Computed values

| crystal | case | functional | remark | log10 of the Ru(0001)/Al<sub>2</sub>O<sub>3</sub> uptake rate ratio at 150 °C |
|---|---|---|---|---|
| clean Ru(0001) vs. amorphous Al<sub>2</sub>O<sub>3</sub> with 7.2 OH/nm² | initial uptake of bis(ethylcyclopentadienyl)ruthenium after the inhibitor aniline (100 Pa; a layer with a one-molecule gap in each cell wherever it stays), precursor at 10 Pa | transition-state theory on r2SCAN+rVV10 (no better than guessing on published processes) | this method missed its lab check on sticking probabilities; first steps on ideal surfaces, not a film's selectivity; one patch of a glass that a learned potential made; the slab has a lower form; this approach missed its lab check on selectivity; uptake on Ru(0001) may be too high | 17.6 |